Within DD-PBE0 on HSE06 geometries, Be(Si)–F(i) in 4H-SiC (4H polytype, charge 0, spin 1/2, on the hexagonal site of Si, about Cs symmetry, nucleus: Si with 4 C at 1.88 to 1.89 Å, 4.54 Å from the atom with the most spin) is found to have a Voronoi atomic spin population ρ of 0.009 electrons.